Calculated properties

Within rev-vdW-DF2, ordered GeS0.4Se1.6 [C2/m] is found to have a density of states N(E) averaged over approximately E_F ± 0.4 eV of 0.351 states/eV per atom. Within TM, Nb4GaO8 [F-43m] is found to have a density of states N(E) averaged over approximately E_F ± 0.4 eV of 0.422 states/eV per atom. Mo3RuIrPt [Amm2] (-2.4% uniaxial strain along [001]) was studied in PBEsol, where its density of states N(E) averaged over approximately E_F ± 0.4 eV equals 0.782 states/eV per atom and its stress along the uniaxial loading direction (positive for tension) equals -8.404 GPa. Ti8NiHg3 [P4/mmm] was studied in r2SCAN, where its density of states N(E) averaged over approximately E_F ± 0.4 eV equals 0.879 states/eV per atom. CaAg2CuF8 [I-4] (on the lattice of BaAg2CuF8) was studied in LDA, where its density of states N(E) averaged over approximately E_F ± 0.4 eV equals 0.443 states/eV per atom and its maximum site-projected spin moment equals 0.000 Bohr magnetons. Within HSE06, Fe5Ni6Ga [C2/m] is found to have a density of states N(E) averaged over approximately E_F ± 0.4 eV of 0.252 states/eV per atom, a spin polarization P close to the Fermi level of -16.60 % and a maximum site-projected spin moment of 3.366 Bohr magnetons. Within mBEEF, Hg6S2SeTe3 [Pmmm] is found to have a density of states N(E) averaged over approximately E_F ± 0.4 eV of 0.448 states/eV per atom. Within optB88-vdW, InSb2Se4 [Cm] (R3m order) is found to have a density of states N(E) averaged over approximately E_F ± 0.4 eV of 0.378 states/eV per atom. Within BEEF-vdW, V2MoSe6 [P-1] (P-1 order) is found to have a density of states N(E) averaged over approximately E_F ± 0.4 eV of 0.511 states/eV per atom. MgNi2Ga [P4/mmm] was studied in r2SCAN+rVV10, where its density of states N(E) averaged over approximately E_F ± 0.4 eV equals 0.506 states/eV per atom. Within TM, VMoS3Se [P3m1] is found to have a density of states N(E) averaged over approximately E_F ± 0.4 eV of 0.243 states/eV per atom, a spin polarization P close to the Fermi level of -38.92 % and a maximum site-projected spin moment of 0.897 Bohr magnetons. Mn3PtPdNi7 [Pmmm] (at 1.5 GPa) was studied in PBEsol, where its density of states N(E) averaged over approximately E_F ± 0.4 eV equals 1.096 states/eV per atom, its spin polarization P close to the Fermi level equals 6.35 % and its maximum site-projected spin moment equals 3.196 Bohr magnetons. Within LDA, Pb2HfNbO6 [I4/mmm] is found to have a density of states N(E) averaged over approximately E_F ± 0.4 eV of 0.368 states/eV per atom. MnPt9Au2 [P4/mmm] (-0.75% biaxial strain in the (100) plane) was studied in r2SCAN+SOC, where its density of states N(E) averaged over approximately E_F ± 0.4 eV equals 0.823 states/eV per atom, its maximum site-projected spin moment equals 3.981 Bohr magnetons and its highest atom-resolved orbital moment m_L in absolute value equals 0.019 Bohr magnetons. NiAg [Pmma] (spins ferromagnetic) was studied in HSE06, where its density of states N(E) averaged over approximately E_F ± 0.4 eV equals 0.266 states/eV per atom, its spin polarization P close to the Fermi level equals -20.16 % and its maximum site-projected spin moment equals 0.953 Bohr magnetons. HfCoGe [Pnma] (+4.5% biaxial strain in the (010) plane) was studied in AM05, where its density of states N(E) averaged over approximately E_F ± 0.4 eV equals 0.752 states/eV per atom.